{"compound": "RuAl(211) slab", "space_group": "Pm-3m", "method": "optB88-vdW//rev-vdW-DF2", "remark": "not checked against measurements", "WF [eV]": 4.76}